r2SCAN meta-GGA gives S bound to the Ru vacancy in ruthenium dioxide (RuO$_{2}$) [P4$_{2}$/mnm, #136] (S next to 3 O) (remark: run without spin, though r2SCAN would give the crystal moments) a lowest of the three local vibrational mode energies of S (host atoms fixed) of 57 meV, a second-lowest of the three local vibrational mode energies of S (host atoms fixed) of 61 meV and a ħω_max of the three S modes (fixed host) of 66 meV.